Ti2CrSi6 (space group P222_1), treated as non-magnetic | r2SCAN meta-GGA | formation energy from the elements -0.4 eV per atom
UPdGa (space group P-62m) | DFT (PBE) | formation energy from the elements -0.4 eV per atom
Lu4Co4Al3 (space group Pm) | r2SCAN meta-GGA | formation energy from the elements -0.2 eV per atom
RbCuZrS3 (space group Cmcm) | r²SCAN+rVV10 | formation energy from the elements -1.5 eV per atom
NiFe2O2F4 (space group C2/m) | r²SCAN+rVV10 | formation energy from the elements -2.1 eV per atom
Sr2PtCrO6 (space group P21/c) | r2SCAN meta-GGA | formation energy from the elements -2.2 eV per atom
Ba2NBr (space group R-3m) | DFT (PBE) | formation energy from the elements -1.2 eV per atom
P4S3I2 (space group R3m) | r²SCAN+D4 | formation energy from the elements -0.1 eV per atom
CoInCrS4 (space group Imma) | r2SCAN meta-GGA | formation energy from the elements -0.8 eV per atom
CoMnFeOsO6 (space group R3) | r²SCAN+U | formation energy from the elements -1.5 eV per atom
Mn3CrO8 (space group P1) | r2SCAN meta-GGA | formation energy from the elements -2.0 eV per atom
KAu3Te2 (space group P-3m1) | HSEsol | formation energy from the elements -0.4 eV per atom
YFe4Pt2 (space group P4_2/mnm) | r2SCAN meta-GGA | formation energy from the elements -0.4 eV per atom
K3MnO3I (space group P63/m) | r2SCAN meta-GGA | formation energy from the elements -1.9 eV per atom
Li2RuSbO6 (space group Pnn2) | r2SCAN meta-GGA | formation energy from the elements -1.6 eV per atom
CaPt (space group P6_3/mmc) | r2SCAN meta-GGA | formation energy from the elements -1.0 eV per atom